Simulation summary

| compound | space group | functional | excess enthalpy over a mechanical mixture of P2/m K₂YBiS₄ and P2/m K₂YBiSe₄ [meV/atom] |
|---|---|---|---|
| monoclinic K₂YBiSe₂S₂ | P2/m | mBEEF | 3.724 |